When alpha-thorium dicarbide (No. 15) is calculated with r2SCAN meta-GGA, the net magnetic moment μ is 0.00 μ_B/atom.

We ran r2SCAN+rVV10 on Na2TlBi (Pmmn) and found that its net magnetic moment μ is 0.00 μ_B/atom.